Calculated properties

Ti4CoNi3 (No. 8), Cm atomic arrangement with 50% mixed pairs; HSE06; density of states within about 0.4 eV of the Fermi level: 0.487 states/eV per atom